Formula & Symmetry & Functional & Result \\
\hline
Be$_2$BO$_6$N & P2$_1$, no. 4 & r2SCAN meta-GGA & bulk modulus K 72 GPa \\
tetragonal CdAg$_2$I$_4$ & I$\bar{4}$2m, no. 121 & AFQMC on cohesion (with the RPA's size correction) & auxiliary-field QMC cohesive energy E$_{coh}$ 2.30 eV/atom; relative correlation contribution to the cohesive energy 45 % \\
GaFe$_3$Ni$_2$O$_8$ & R3m, no. 160 & r²SCAN+U & average volume per atom 10.6 Å^3/atom \\
Nb$_3$As$_4$ & Pnma, no. 62 & r²SCAN+rVV10 & net magnetic moment μ 0.16 μ_B/atom \\
MgSi5 & Cm & r2SCAN meta-GGA & net magnetic moment μ 0.00 μ_B/atom \\
MnPr$_2$TlTe$_5$ & C2/m, no. 12 & r2SCAN meta-GGA & mass density 6.05 g/cm3; energy relative to competing phases 56 meV/atom \\
YCu3O3 & P2/c & r2SCAN meta-GGA & average volume per atom 14.0 Å^3/atom \\
VSc$_2$CoN$_4$ & P1, no. 1 & r2SCAN meta-GGA & average volume per atom 10.4 Å^3/atom \\
WP & I4$_1$md, no. 109 & the RPA on formation and cohesion (on r²SCAN's orbitals) & RPA-calculated E$_{form}$ -0.37 eV/atom; RPA atomization energy per atom 6.26 eV/atom \\
Bi2ZnTiO6 & P1 & r²SCAN+D4 & average volume per atom 15.1 Å^3/atom \\
VCrO$_4$ & P4$_1$, no. 76 & r²SCAN+U & net magnetic moment μ 0.50 μ_B/atom \\
YNiO(BO3) & P1 & r²SCAN+U & net magnetic moment μ 0.00 μ_B/atom \\